Simulation summary

- amorphous indium-zinc oxide (1:5 In:Zn), O atom (of those within 4 Å) whose 1s level changes most at an O vacancy holding one H (charge +1): LAK on r2SCAN geometries (remark: such values missed their lab check; a learned potential made the glass; some sites include a lasting rearrangement of the glass) absolute value of C_Q(¹⁷O), averaged over 6 sites 2.88 MHz, lowest absolute value of C_Q(¹⁷O) across 6 sites 1.13 MHz, unsigned ¹⁷O QCC (C_Q), max. over 6 sites 4.58 MHz, 1σ width of the distribution of oxygen-17 quadrupolar coupling (C_Q) magnitudes over 6 sites 1.21 MHz
- Si(100)(2×1) with 0.5 ML NH₂ and 0.5 ML H paired on each dimer, with NH₂ confined to one side of the row, Cl atom (bonded to Si; Cl-Si 2.08 Å) of intact adsorbed SiH2Cl2, adsorption density 0.85 nm⁻²: r2SCAN ΔSCF on r2SCAN+rVV10 geometries (remark: not checked against measurements; at best metastable, as a reacted form is lower) Cl 2p3/2 BE shift (reference: Cl attached to Si in SiH₂Cl₂ vapor) -2.65 eV, initial-state contribution to the Cl 2p3/2 core-level shift relative to Cl bonded to Si in gas-phase SiH₂Cl₂ -1.08 eV, screening contribution to the Cl 2p3/2 binding energy shift with respect to Cl bound to Si in gaseous SiH₂Cl₂ -1.57 eV
- gas-phase ion-pair formation e⁻ + Ni(CO)(PMe3) → Ni(CO)⁻ + PMe3⁺ + e⁻: ωB97M-V//ωB97X-D3(BJ) (remark: not checked against measurements) thermodynamic threshold (T = 0 K) 9.22 eV
- neutral He atom interacting with a neutral Ru atom in vacuum, spin-polarized (unrestricted), lowest state found: scalar-relativistic r2SCAN twice the total spin projection (2S_z) at 1.4 Å 2, twice the total spin projection (2S_z) at 1.5 Å 2, twice the total spin projection (2S_z) at 1.6 Å 2, twice the total spin projection (2S_z) at 1.8 Å 4, twice the total spin projection (2S_z) at 2 Å 4, twice the total spin projection (2S_z) at 2.2 Å 4